First-principles data

r²SCAN+rVV10 gives the reaction H(g) + Cl* → HCl(g) (abstraction by a radical) at a surface Ge atom on Ge(110)-Cl surface (1.36 nm² cell) (remark: this method missed its lab check on barriers; includes the strain of a crowded layer) an energy barrier measured from the adsorbed state of 0.05 eV, an apparent activation energy (TS relative to the separated reactants) of -0.07 eV, an energy barrier of the reverse surface reaction, from adsorbed products of 1.66 eV and an overall kinetic barrier for reaction and desorption (largest cumulative climb between any state and a later one) of 0.31 eV.
HSE06 + transition-state theory with r²SCAN prefactors predicts that O-vacancy defect in a-In-Ga-Zn-O of metal composition In:Ga:Zn = 2:1:2 (atomic) (161-atom sample no. 5) (remark: a learned potential made the glass; not checked against measurements; corrected for the glass's own relaxation) has an Arrhenius Ea of defect diffusivity D, charge +2, 100–400 °C of 1.38 eV and a log10 of the diffusion pre-exponential factor D0 in cm²/s, charge state +2, 100 to 400 °C of -3.1.
transition-state theory on HSE06-D3(BJ) on r²SCAN+rVV10 geometries predicts that a single HCl molecule on a suspended graphene membrane with a nanopore left by one missing six-membered ring and 6 oxygen atoms replacing the rim carbons (remark: not checked against measurements; rough, by a factor of ten or more; no tunnelling) has a decadic logarithm of the sheet penetration rate (s⁻¹ per opening, from free gas at 1 bar, 25 °C) of -4.4 and a decadic logarithm of the sheet penetration rate (s⁻¹ per opening, from free gas at 1 bar, 400 °C) of 0.8.
r²SCAN+rVV10//rev-vdW-DF2 predicts that CH2C(O)CHC(CH2)O(ads) → CH2CCHC(CH2)O(ads) + O(ads) on Si-terminated PtSi(011) (axes b < a < c) (remark: not checked against measurements; the surface itself rearranges) has an energy of reaction with all species adsorbed separately of 0.54 eV.
r²SCAN predicts that an In atom (neighbours O at 2.03, 2.08, 2.09, 2.17 and 2.36 Å; nearest metal Zn at 3.03 Å; 2.63 Å from the defect) at interstitial H (charge +1; as a hydroxyl; nearest metals Ga at 2.3 Å, Zn at 2.5 Å, In at 2.6 Å, Ga at 2.8 Å and Zn at 3.4 Å) in low-density a-InGaZnO4 (ρ = 5.24 g/cm³) (remark: such values missed their lab check, which had only other elements; a learned potential made the glass; includes a lasting rearrangement of the glass) has an indium-115 quadrupolar coupling C_Q of 243 MHz and an asymmetry parameter of the nuclear quadrupole interaction of 0.51.
CCSD(T)//ωB97X-D3(BJ) predicts that the vapor-phase elimination of atomic O from HfOCl2 to give HfCl2 (remark: not checked against measurements; spin-contaminated) has a bond strength (BDE, 0 K) of 7.24 eV.
optB88-vdW//rev-vdW-DF2 predicts that SiN adsorbed on Rh(111) (remark: the same calculation in rev-vdW-DF2 missed its lab check) has a formation energy E_f with respect to gaseous NH3, SiH4 and H2 of -0.53 eV.
scalar-relativistic r²SCAN predicts that an isolated pair of neutral B and Ti atoms (lowest electronic state found, the interaction energy over the bare nuclei's repulsion) (remark: not checked against measurements; r2SCAN's free Ti atom has a configuration that isn't the lowest in CCSD(T)) has a ratio of the interatomic potential to the unscreened nuclear Coulomb repulsion at 1.2 Å of 0.00410, a ratio of the interatomic potential to the unscreened nuclear Coulomb repulsion at 1.3 Å of 0.00202, a ratio of the interatomic potential to the unscreened nuclear Coulomb repulsion at 1.4 Å of 0.000533, a ratio of the interatomic potential to the unscreened nuclear Coulomb repulsion at 1.5 Å of -0.000533 and a ratio of the interatomic potential to the unscreened nuclear Coulomb repulsion at 1.6 Å of -0.00128.
rev-vdW-DF2 predicts that Ti(NH2)CpCl adsorbed on N/Ti-terminated TiN(100) (remark: this method missed its lab check) has an E_form (ref. Ti(s), CH4(g), HCl(g), NH3(g), H2(g)) of 0.74 eV.
HSE06 gives W at the Hf position in monoclinic hafnia in P21/c, No. 14 (net spin 2 μB at charge -2 and 1 μB at charge -3, in a metastable form at charge -2) (remark: one charge is never the lowest (negative U); the same atoms are lower as another defect; the host also self-traps holes; such energies were too low in their lab check) a vertical luminescence energy for valence-band hole capture, initial defect charge -3 of 3.94 eV.
optB88-vdW//rev-vdW-DF2 gives the conversion of Sc(CH3CH(CH2)CH3)I2 + H to ScI2 + CH3CH(CH3)CH3 (all species adsorbed) on the Al/Sc termination of Al3Sc(111) (remark: the same calculation in rev-vdW-DF2 missed its lab check; the saddle is only one stage's, and another may be higher; DFT didn't follow the whole path) an activation energy Ea (reference: reactants adsorbed separately) of 0.83 eV.
scalar-relativistic PBE0 predicts that an isolated pair of neutral Cr and Mo atoms (lowest electronic state found, head-on collision, by centre-of-mass energy) (remark: not checked against measurements) has a classical turning point at 1 eV of 1.622 angstrom, a classical turning point at 3 eV of 1.519 angstrom, a classical turning point at 10 eV of 1.367 angstrom, a classical turning point at 30 eV of 1.200 angstrom, a classical turning point at 100 eV of 0.989 angstrom and a classical turning point at 300 eV of 0.794 angstrom.
GGA-PBEsol predicts that ZB GaN containing 25% magnesium and 12.5% niobium (cation basis) (stress-free, one quasi-random Ga30Mg12Nb6N48 cell) (remark: not checked against measurements) has an energy relative to the wurtzite-type (B4) structure of 54.0 meV per formula unit.
ωB97M-V//ωB97X-D3(BJ) gives MoF5(SH)⁻(g) → MoF4(SH)(g) + F⁻(g) (remark: not checked against measurements) a dissociation energy at 0 K of 3.82 eV.
r²SCAN+rVV10 predicts that Pca2₁ ZrO2 with 6.25% Ce on the cation sites ((111) film at 0% biaxial strain, one quasi-random Zr30Ce2O64 cell, single domain, axis 1 the long one and 3 along the polarization as counted from fluorite) has a clamped-ion term e33^(0) of 0.66 C m⁻², an internal-relaxation part of the piezoelectric stress coefficient e33 of -2.38 C m⁻² and a frozen-ion elastic constant C33 of 416 GPa.
r²SCAN predicts that SiO2/Si(001) interface with a nearby oxygen vacancy (3.1 Å into the amorphous SiO2 from interface 2, at a site bonded to 2 Si, Fermi level at the VBM of Si, against O2 molecules) (remark: one site in one model; probably a metastable form; not checked against measurements) has a defect formation energy in charge state +1 of 8.11 eV.
PBEsol ΔSCF on HSE06 geometries gives a Hf atom (bonded to 5 O at 2.02 to 2.42 Å and 1 N at 2.16 Å; bonded to the added N; 0.3 Å into the amorphous HfO2 from the interface) at an O vacancy with added NH (charge 0; 1.2 Å into the amorphous InGaZn4O7 from the interface) in a stack of a-HfO2-coated a-InGaZn4O7 (remark: atoms' shifts narrowly missed their lab check; one small model of the interface; the frozen core made Hf's shifts 21% too large in test molecules) a Hf 4f core-level shift relative to the same atom in the defect-free structure of -0.09 eV, an initial-state term of ΔEB(Hf 4f) relative to the same atom in the defect-free model of -0.03 eV and a final-state component of the Hf 4f CLS vs. the same atom in the defect-free cell of -0.06 eV.
r²SCAN+rVV10 on rescaled PBEsol geometries gives the (7 -1 1) surface of Cu in Fm-3m (unreconstructed, vicinal to (100)) (remark: not checked against measurements) a specific surface energy of 2.08 J m⁻².
ωB97M-V//ωB97X-D3(BJ) predicts that gaseous Rh(hfac)(CO)2 (name: dicarbonyl(hexafluoroacetylacetonato)rhodium) has a cation energy change on optimisation from the neutral molecule's geometry of -0.32 eV and a ΔE for anion relaxation from the neutral equilibrium structure of -0.37 eV.
ωB97M-V//ωB97X-D3(BJ) gives the gas-phase dissociative ionization e⁻ + HfF2(NMe2)2 → HfF(NMe2)2⁺ + F + 2 e⁻ (remark: not checked against measurements) a thermochemical threshold at 0 K of 12.96 eV.
rev-vdW-DF2 predicts that adsorbed MoI4 + adsorbed H → adsorbed MoI3 + adsorbed HI on Si-terminated tetragonal MoSi2(112) (remark: this method missed its lab check; close to its periodic image, so may depend on the cell's size; further bonds break past the saddle) has an activation energy Ea (reference: reactants adsorbed separately) of 1.68 eV.
HSE06 predicts that chlorine substituting for oxygen in amorphous indium gallium zinc oxide (In:Ga:Zn = 3:2:1) (at an O site originally bonded to Ga at 1.86 Å, Ga at 1.95 Å, In at 2.15 Å) (remark: a learned potential made the glass; not checked against measurements; one site in one model; includes a lasting rearrangement of the glass) has a (−/+) transition level below the conduction band of -1.19 eV.
rev-vdW-DF2 predicts that the reaction Si2H6* → 2 SiH3* on Si-terminated TiSi(210) (axes b < c < a) (remark: not checked against measurements; an adsorbate has partly split) has an energy of reaction with all species adsorbed separately of -0.09 eV.
ωB97M-V/SMD//B3LYP-D4 predicts that the third transition state in the aqueous cleavage of the Si-N bond of Si(NH2)3-NHSiH3 (a cluster model of silicon nitride) by F⁻ (3 further explicit waters, etchant at 1 mol/L, associative path; at this point: Si-N breaks) has a Si-N WBO (bond to leaving group) of 0.21, a net atomic charge of the silicon centre from intrinsic atomic orbitals of 1.80 e and an IAO partial charge of the leaving nitrogen atom of -0.99 e.
RPBE on rescaled rev-vdW-DF2 geometries gives one Pt atom filling a single Co vacancy 0.9 Å beneath the Co/Si-terminated (100) facet of CoSi (remark: the same calculation in rev-vdW-DF2 missed its lab check on pure metals) a segregation energy relative to the equivalent site 4.3 Å below the surface (negative if this site is favored) of -0.72 eV.
rev-vdW-DF2 predicts that W in place of one Co atom 3.8 Å below the Si-terminated CoSi2(111) surface (W relaxes off the site) has a h_W above the clean-surface top atomic plane of -2.83 angstrom, a W offset from the lattice site of 0.95 angstrom, a nearest-neighbor W–Si distance of 2.39 angstrom, a net charge on tungsten (Bader partitioning) of -0.14 e and a Δr_max (host atoms) of 1.17 angstrom.
r²SCAN+rVV10//rev-vdW-DF2 gives Al/Ir-terminated IrAl(110) with adsorbed AlCl2 (remark: the same calculation in rev-vdW-DF2 missed its lab check) a formation energy (reference species: Al(s), HCl(g), H2(g)) of -4.31 eV.
LDA gives the RP-type layered perovskite Ca4Hf3O10 (stress-free, space group P21/c, the ideal Ruddlesden-Popper cell's axes a ≤ b) (remark: the same calculation in PBEsol on the r2SCAN+rVV10 structure missed its lab check; the Ruddlesden-Popper cell can't hold tilts that may lower it) an optical dielectric constant ε_opt (E ∥ a) of 4.30, a high-frequency dielectric constant along b of 4.30 and an optical dielectric constant along the c axis of 4.23.
PBEsol with a finer k-mesh on r²SCAN+rVV10 geometries predicts that a parallel-plate capacitor of wurtzite-type AlN(0001) with both W(110) plates grounded (8 cation planes thick, bcc W strained to fit the film, abrupt single-domain model, polarized from bottom to top, with one N moved from the film's outermost layer into the electrode at the bottom interface, one per 42 Å², neutral cell) (remark: not checked against measurements) has an energy cost of moving the N atom from the film into the electrode of 2.95 eV.
a collision-limit estimate on CCSD(T)//PBE0-D3(BJ) gives the gas-phase reaction IrCp(CO)(NCMe) → IrCp(CO) + MeCN (NCMe: acetonitrile) (remark: not checked against measurements; a ground state's spin is unsure) a log10 of an upper bound on the high-pressure rate constant in s⁻¹ at 200 °C of 0.3, a log10 of an upper bound on the high-pressure rate constant in s⁻¹ at 300 °C of 3.4 and a log10 of an upper bound on the high-pressure rate constant in s⁻¹ at 400 °C of 5.6.
DD-PBE0 predicts that an interstitial O2 in amorphous InGaZnO_x (In:Ga:Zn = 5:1:3) (at a site beside a void where it rests at charge 0 as a triplet O2 molecule, with O bonded to no metal, and O bonded to no metal, Fermi level at the conduction band minimum, against O2 gas) (remark: a learned potential made the glass; not checked against measurements, and a related check on crystals missed; without dispersion; one site in one model) has a formation energy in charge state 0 of 0.76 eV, a formation energy in charge state -1 of 0.33 eV and a formation energy in charge state -2 of 0.29 eV.
r²SCAN on r²SCAN+rVV10 geometries gives B_Ga at the 180° (10-10) domain wall in wurtzite GaN (the zigzag inversion boundary IDB*, charge 0, one defect per 99 Å² of wall, wall moving held flat) (remark: not checked against measurements) an activation energy of the single wall step that crosses the defect, taken in the easier direction of 3.167 eV, a barrier to the wall stepping through the defect in the less favourable direction of 3.179 eV, an overall barrier to wall passage through the defect, lower-barrier direction of 3.599 eV, an overall activation energy for the domain wall to cross the defect, harder direction of 3.599 eV and a DW migration barrier, defect-free, same wall area of 3.418 eV.